orthorhombic CoCu2Al4 (Cmmm, no. 65) was studied in HSE06, where its theoretical band gap equals 0.0 eV.